Computed values

According to DFT-PBE, the (010) C54 TiSi2 surface (Fddd, no. 70) (film thickness 8.2 Å) has a density of states within about 0.2 eV of the Fermi level of 0.518 states/eV per atom.

According to DFT (LDA), ScBC (P63/mmc) has a density of states within about 0.2 eV of the Fermi level of 0.124 states/eV per atom.

According to DFT-PBE, PdNiSi2 (P21, no. 4) has a density of states within about 0.2 eV of the Fermi level of 0.299 states/eV per atom.

At the WC level, a slab model of the (001) surface of NbC (thickness of about 11 Å, with substitution of the outermost Nb by Ti) shows a density of states within about 0.2 eV of the Fermi level of 0.419 states/eV per atom.

At the DFT (LDA) level, the (11-20) CoCu surface (R-3m, no. 166) (film thickness 8.6 Å) shows a density of states within about 0.2 eV of the Fermi level of 1.121 states/eV per atom, a spin polarisation near the Fermi level of -67.42 % and a largest spin moment on one atom of 1.712 μB.

According to DFT (LDA), YCl (R-3m, no. 166) has a density of states within about 0.2 eV of the Fermi level of 1.766 states/eV per atom and a mean Fermi velocity of 0.895 10⁵ m/s.

At the DFT-PBEsol level, the (001) rock salt TiC surface (Fm-3m, no. 225) (film thickness 12.9 Å) shows a density of states within about 0.2 eV of the Fermi level of 0.143 states/eV per atom.

According to DFT-PBE, the (111) Fe surface (Fm-3m, no. 225) (film thickness 5.9 Å) (remark: doubtful) has a density of states within about 0.2 eV of the Fermi level of 1.765 states/eV per atom.

According to DFT-PBEsol, the (001) CoPtAl2 surface (P21, no. 4) (film thickness 9.4 Å) has a density of states within about 0.2 eV of the Fermi level of 0.642 states/eV per atom and a largest spin moment on one atom of 0.000 μB.

According to DFT (LDA), Ga2AsCl (Pmn21, no. 31) (remark: doubtful) has a density of states within about 0.2 eV of the Fermi level of 0.055 states/eV per atom.

According to PBE+D3(BJ), Pt2Se3Te (P3m1, no. 156) has a density of states within about 0.2 eV of the Fermi level of 0.305 states/eV per atom.

At the DFT-PBE level, the (11-20) NiPd surface (R-3m, no. 166) (film thickness 3.9 Å) shows a density of states within about 0.2 eV of the Fermi level of 1.804 states/eV per atom, a spin polarisation near the Fermi level of -75.68 % and a largest spin moment on one atom of 0.946 μB.